Calculated properties

- CuTiF$_{6}$ [P$\bar{1}$], (111) surface plane: r²SCAN+rVV10 surface energy γ 0.4 J m⁻²
- Ta$_{3}$Rh [Pm$\bar{3}$n], (211) surface plane: DFT-r2SCAN surface energy γ 3.0 J m⁻²
- HfRu$_{3}$Ga$_{2}$ [P$\bar{3}$m1], (0001) surface plane: DFT-r2SCAN surface energy γ 2.4 J m⁻²
- VMnCoGa [F$\bar{4}$3m], (331) surface plane: DFT-r2SCAN surface energy γ 2.0 J m⁻²
- Ni2GaGe3 [C2221], (111) surface, no spin: DFT-r2SCAN surface energy γ 1.1 J m⁻²
- PdAu [I41/amd], (001) surface: DFT-r2SCAN surface energy γ 1.5 J m⁻²
- Ba$_{3}$TiO$_{5}$ [I4/mcm], (100) surface plane: DFT-r2SCAN surface energy γ 0.7 J m⁻²
- Sc$_{2}$BiSe [P$\bar{6}$m2], (10$\bar{1}$2) surface plane: DFT-r2SCAN surface energy γ 0.8 J m⁻²
- Ag2ZnSiS4 [Pc], (010) surface: DFT-r2SCAN surface energy γ 0.3 J m⁻²
- Sc$_{2}$Ti$_{3}$Ge$_{4}$ [P2$_{1}$/c], (100) surface plane: DFT-r2SCAN surface energy γ 1.5 J m⁻²
- MoN$_{2}$ [Fd$\bar{3}$m], (111) surface plane: DFT-r2SCAN (remark: may be polar) surface energy γ 1.4 J m⁻²
- BiGe$_{3}$Te$_{6}$ [P$\bar{1}$], (01$\bar{1}$) surface plane: r²SCAN+rVV10 surface energy γ 0.3 J m⁻²
- Hf3NbO [Pm-3m], (100) surface: DFT-r2SCAN surface energy γ 1.9 J m⁻²
- Co$_{12}$Pt$_{17}$ [I$\bar{4}$3m], (110) surface plane: DFT-r2SCAN surface energy γ 1.8 J m⁻²
- BaSrLaBiO$_{6}$ [P$\bar{1}$], (11$\bar{2}$) surface plane: r²SCAN+rVV10 surface energy γ 1.1 J m⁻²
- Y$_{5}$Ga$_{3}$ [P6$_{3}$/mcm], (10$\bar{1}$0) surface plane: DFT-r2SCAN surface energy γ 1.1 J m⁻²
- Sr$_{2}$Ca$_{2}$Al$_{15}$ [R$\bar{3}$m], (10$\bar{1}$4) surface plane: DFT-r2SCAN surface energy γ 0.7 J m⁻²
- MgZrAl2 [P4/mmm], (111) surface: DFT-r2SCAN surface energy γ 1.5 J m⁻²
- HfVP [Pnma], (001) surface plane: DFT-r2SCAN surface energy γ 2.5 J m⁻²
- BaHgGeTe4 [Ama2], (120) surface: DFT-r2SCAN (remark: perhaps lowered by a distortion) surface energy γ 0.3 J m⁻²
- TbMn$_{4}$Al$_{8}$ [I4/mmm], (100) surface plane: DFT-r2SCAN surface energy γ 1.6 J m⁻²
- Sc$_{2}$Mn$_{3}$RhSi$_{4}$ [P$\bar{4}$m2], (103) surface plane: DFT-r2SCAN surface energy γ 1.6 J m⁻²
- AgInAl$_{4}$Se$_{8}$ [F$\bar{4}$3m], (311) surface plane: DFT-r2SCAN surface energy γ 0.4 J m⁻²
- Ti$_{8}$Sb [I4/mmm], (100) surface plane: DFT-r2SCAN surface energy γ 1.8 J m⁻²